Within PET-MAD-S 1.6 (machine-learned potential), La$_{2}$Se$_{3}$ [C2/c] is found to have a lattice thermal conductivity at 300 K, averaged over x, y and z of 1.842 W/mK and a Tr(κ$_{L}$)/3 at 300 K with zero isotopic mass variance of 1.855 W/mK.
wurtzite MgTe was studied in PET-MAD-S 1.6+D3(BJ) (machine-learned potential), where its lattice thermal conductivity at 300 K, averaged over x, y and z equals 12.71 W/mK, its basal-plane (⊥ c) lattice thermal conductivity at T = 300 K equals 11.88 W/mK, its c-axis lattice thermal conductivity at 300 K equals 14.38 W/mK and its Tr(κ$_{L}$)/3 at 300 K with zero isotopic mass variance equals 13.21 W/mK.